Simulation summary

Crystal & Symmetry & Case & Method & Remark & Result \\
\hline
amorphous Al2O3 & - & reaction Al-O + NH3 → Al-NH2 + H-O of one molecule with one Al-O bond, lowest found in a search over such bonds & r²SCAN on r²SCAN+rVV10 geometries & barely checked against measurements; a learned potential made the glass; probably about 0.2 eV too low, to judge by coupled cluster on molecules; the search is unsure in glasses with a metal; the molecule may have easier ways to react; includes a lasting rearrangement of the glass & transition-state energy (relative to the free gas and the empty glass) 0.68 eV \\
gaseous InMe2(iPr)⁺ & - & doublet, cation of: isopropyldimethylindium & ωB97X-D3(BJ) & - & Hirshfeld charge on the In atom 0.76 e; Hirshfeld charge on each methyl ligand -0.03 e; Hirshfeld charge on the isopropyl ligand 0.31 e; Hirshfeld spin population on the In atom 0.14; Hirshfeld spin population on each methyl ligand 0.04; Hirshfeld spin population on the isopropyl ligand 0.79 \\
gas-phase dissociation InMeEt → InEt + CH3 & - & - & ωB97M-V//ωB97X-D3(BJ) & not checked against measurements & bond dissociation energy at 0 K 1.18 eV \\
SiI* → I* + Si* step on silicon-terminated Mo$_{3}$Si(110) & - & - & harmonic transition-state theory on r²SCAN+rVV10//rev-vdW-DF2 & the same calculation in rev-vdW-DF2 missed its lab check on barriers; the saddle has no imaginary mode on a rigid slab; the saddle is mainly another motion than the bond's breaking & log10 of the forward rate constant in s⁻¹ (200 °C) 10.8; log10 of the forward rate constant in s⁻¹ (300 °C) 11.1; log10 of the forward rate constant in s⁻¹ (400 °C) 11.3; log10 of the backward rate constant in s⁻¹ (300 °C, per site at unit coverages) 7.6 \\
gas-phase reaction WCl3(NH2)3 → WCl3(NH2)2 + NH2 & - & - & PBE0-D3(BJ) & not checked against measurements & bond dissociation enthalpy at 298 K 207.3 kJ/mol; reaction entropy at 298 K and 1 bar 175 J/(mol K) \\
isolated N⁰–Sr⁰ atom pair & - & classical trajectories on the repulsive branch of the lowest potential curve found, at the stated c.m. energy & scalar-relativistic Hartree-Fock & not checked against measurements & momentum-transfer cross section (at 100 eV) 2.61 Å²; momentum-transfer cross section (at 300 eV) 1.54 Å²; momentum-transfer cross section (at 1000 eV) 0.717 Å²; momentum-transfer cross section (at 3000 eV) 0.313 Å² \\
the gas-phase ligand exchange Ru(C2H5)Cp(CO)2 + SiH3N(CH3)2 → Ru(N(CH3)2)Cp(CO)2 + SiH3CH2CH3 & - & - & PW6B95-D3(BJ)//ωB97X-D3(BJ) & not checked against measurements & reaction enthalpy at 298 K 69.3 kJ/mol \\
T-phase (P42/nmc) HfO$_{2}$ (001) film with 6 layers of metal ions and vacuum on both sides & - & Miller indices referred to a 3.6 × 3.6 × 5.2 Å cell, 3 H$_{2}$O adsorbed per 25 Å² surface cell on each side & r²SCAN+rVV10 & not checked against measurements; the film left that phase as it relaxed, and what it became depends on the search; some molecules are loosely bound and turn easily; sensitive to the arrangement of H & magnitude of the difference between its faces' vacuum levels 0.04 eV \\
alpha-quartz SiO$_{2}$ & P3$_{2}$21 & sodium interstitial ($\mathrm{Na_{i}}$), total magnetization (μB): 1 for q = 0, 0 for q = -1, metastable minimum for q = -1 & DD-r²SCAN & one charge is never the lowest (negative U) & mass-weighted displacement ΔQ between the charge states (0/-1) 7.14 amu^½ Å; largest displacement of an atom between the charge states (0/-1) 1.07 Å \\
interface joining the (111) face of fcc aluminum to the (110) face of CsCl-type RuAl & - & stack given from the bottom up, 13/7 in-plane cell matching, maximum strain 1.2%, parallel close-packed rows & LAK + Landauer transport & the same calculation in r2SCAN missed its lab check on sharp joins of pure metals; an idealized interface & specific resistance 1.40 fΩ m²; mean electron reflection probability (incident from the lower Al) 66.0 %; mean electron reflection probability (incident from the upper RuAl) 65.5 %; Landauer conductance per area 0.4697 ×10¹⁵ S/m² \\
tetragonal MoSi$_{2}$ & I4/mmm & tantalum substitutional on silicon ($\mathrm{Ta_{Si}}$), rich limits from the elemental reference phases or the onset of spontaneous vacancy formation, neglecting secondary compound phases & RPBE on r²SCAN geometries & not checked against measurements; may not be converged with the cell's size & solution energy (Mo-rich, Ta from bulk Ta) 1.55 eV; solution energy (Si-rich, Ta from bulk Ta) 2.24 eV \\
hexagonal CaHg$_{2}$ & P6/mmm & DFT-r2SCAN optimised crystal structure & GGA-PBEsol & - & mean Fermi velocity 8.27 ×10⁵ m/s \\